DFT results

With DFT (PBEsol), we obtain for ordered Si0.5Ge0.25Sn0.25 (space group I2_12_12_1, No. 24) a cell length a of 5.746 angstrom, a b-axis lattice constant of 5.746 angstrom and a cell length c of 11.59 angstrom.